formula & space group & system & functional & density of states within about 0.2 eV of the Fermi level [states/eV per atom] & energy relative to the unstrained cell [meV/atom] & uniaxial stress, positive in tension [GPa] \\
\hline
Mg4NiSc5 & #123 & +1% strain applied along the [001] axis & DFT-HSE06 & 0.574 & 0.311 & 0.434 \\